Formula & Space group & Case & Functional & Remark & Energy of formation [eV] \\
\hline
SrCa$_{3}$Ag$_{4}$ & Pmm2, no. 25 & V$_{Sr}^{0}$, 32-site supercell, all Δμ = 0 relative to the elemental phases & HSE06 & doubtful: it includes the strain energy of another functional's geometry & 1.77 \\